Calculated properties

RPBE gives grain-boundary diffusion of Ti along the Σ11 (113)[11̄0] symmetric tilt boundary of fcc Ir (remark: the same calculation in r2SCAN missed its lab check) a segregation energy from its most stable site in bulk Ir (negative if bound) of 0.00 eV. r2SCAN gives S diffusion along the coincidence interface of Ir(111) with N-terminated TiN(111) (matched at 16:13 surface cells, rotated by 13.9°, TiN strained by 0.8% and 0.8%) (remark: this method missed its lab check; an idealized interface) a segregation energy from its most stable site in bulk Ir (negative if bound) of -2.58 eV. PBEsol gives O diffusion along the coincidence interface of Ir(111) with Ta-terminated WC-type TaN(0001) (matched at 16:13 surface cells, rotated by 13.9°, TaN strained by 2.7% and 2.7%) (remark: the same calculation in r2SCAN missed its lab check; an idealized interface) a segregation energy from its most stable site in bulk Ir (negative if bound) of -4.56 eV. RPBE gives S diffusion along the coherent interface of Ir(111) with Ru(0001) (coincidence lattice with 1:1 surface cells, θ = 0°, ε(Ru) = 0.5%, 0.5%) (remark: the same calculation in r2SCAN missed its lab check; an idealized interface) a segregation energy from its most stable site in bulk Ir (negative if bound) of -0.24 eV.